When hydrogen at the oxygen position in HZO (P-1, no. 2) (chemically ordered alloy, 2i lattice site, neighbour shell of 1 Hf, 2 Zr and 1 O with mean radius 2.20 Å) is calculated with HSE06 (remark: this charge state isn't settled), the r_min(H–Hf), charge state q = -2 is 1.97 Å and the H displacement from the ideal lattice site, charge state -2 is 1.32 Å.
We ran HSE06 on hydrogen at the oxygen position in hafnium oxide (Pca21, no. 29) (Wyckoff 4a site, coordinated by 4 Hf and 3 O, mean neighbour distance 2.33 Å) and found that its r_min(H–Hf), charge state q = -1 is 1.94 Å and its H displacement from the ideal lattice site, charge state -1 is 1.45 Å.